Simulation summary

When RbNbCl6 [C2/m] (on the lattice of RbVCl6) is calculated with vdW-DF-C09 (remark: doubtful), the hole conductivity effective mass (directional harmonic mean) is 0.984 m_e.